[HSE06-D3(BJ)//r2SCAN+rVV10] silicon (001)-2x1 passivated with hydrogen except at the sites involved, reaction B(C2H5)2* → BH(C2H5)* + C2H4(g) (β-hydride elimination; the group's β H atom goes to the B atom that bore the alkyl) at the two atoms of one dimer (Si-B(C2H5)2 and Si-H), 2.36 nm² cell (remark: its k-points omit Γ, so the gap may be too wide): calculated gap of the thin slab with its surface states (before the step) = 2.40 eV, highest occupied level of the slab (before the step, relative to vacuum) = -5.45 eV, lowest unoccupied level of the slab (before the step, relative to vacuum) = -3.05 eV, calculated gap of the thin slab with its surface states (after the step, with any gaseous product gone) = 2.41 eV, highest occupied level of the slab (after the step, with any gaseous product gone, relative to vacuum) = -5.53 eV, lowest unoccupied level of the slab (after the step, with any gaseous product gone, relative to vacuum) = -3.12 eV
[r2SCAN+rVV10] hydroxylated m-HfO2(001) (7.6 bridging OH nm⁻²), reaction O-H* + (O)2GaMe* → (O)3Ga* + CH4 (later ligand exchange; following O-H* + GaMe3 → O-GaMe2* + CH4 and then O-H* + O-GaMe2* → (O)2GaMe* + CH4; the grafted Ga is bonded to three O of the surface), 1.06 nm² cell (remark: may be largely strain): calculated gap of the thin slab with its surface states (after the step, with any gaseous product gone) = 4.20 eV
[HSE06-D3(BJ)//r2SCAN+rVV10] otherwise H-covered Si(001)-2×1, with its top layer of Ge, reaction GeH2C4H9* → GeH3* + CH2C(CH3)2(g) (β-hydride elimination; the group's β H atom goes to the Ge atom that bore the alkyl) at the two atoms of one dimer (Ge-GeH2C4H9 and Ge-H), 2.36 nm² cell (remark: its k-points omit Γ, so the gap may be too wide): calculated gap of the thin slab with its surface states (before the step) = 2.45 eV, highest occupied level of the slab (before the step, relative to vacuum) = -5.38 eV, lowest unoccupied level of the slab (before the step, relative to vacuum) = -2.93 eV, calculated gap of the thin slab with its surface states (at the transition state) = 2.01 eV, calculated gap of the thin slab with its surface states (after the step, with any gaseous product gone) = 2.45 eV, highest occupied level of the slab (after the step, with any gaseous product gone, relative to vacuum) = -5.52 eV
[HSE06-D3(BJ)//r2SCAN+rVV10] a-Si3N4 (4.3 F nm⁻², 4.3 NH nm⁻²), etch step (*N)3SiF + H(g) → (*N)2SiHF + *N• (H• breaking the Si-N back bond, from the Si side), at a site with one Si that starts bonded to F at 1.58, N at 1.73, N at 1.77 and N at 1.80 Å, whose 1.80 Å bond breaks, 1.16 nm² cell (remark: one patch of a glass that a learned potential made; one site of one small amorphous model; the surface is metastable, as it has a lower form): calculated gap of the thin slab with its surface states (before the step) = 4.96 eV, highest occupied level of the slab (before the step, relative to vacuum) = -6.93 eV, lowest unoccupied level of the slab (before the step, relative to vacuum) = -1.96 eV, calculated gap of the thin slab with its surface states (at the transition state) = 2.33 eV